{"formula": "pristine NiAl (110) facet", "case": "surface Ni atom (bonded to 6 Al and 4 Ni, and to Si of the adsorbate; 0.1 Å below the adsorbate-free surface's top heavy atom) beside reacted Si2Cl6 (split into Cl5Si2 (on Ni) and Cl (on Al and Ni)), adsorbed at a surface density of 1.08 × 10¹⁴ per cm²", "xc": "PBEsol ΔSCF on r2SCAN+rVV10 geometries", "remark": "its lab check passed, but had no case like this; other products may be lower", "Fermi-referenced Ni 2p3/2 XPS binding energy calibrated to a single measured peak [eV]": 853.43, "ΔEB(Ni 2p3/2) relative to the substrate line [eV]": 0.56}